First-principles data

Si/C co-substituted wurtzite Al$_{0.67}$Sc$_{0.33}$N (8.33% of cation sites Si, 8.33% of anion sites C), 0 GPa, Al$_{28}$Sc$_{16}$Si$_4$C$_4$N$_{44}$ quasirandom supercell, single configuration
functional: r2SCAN+rVV10
mean bond length of Si: 1.820 Å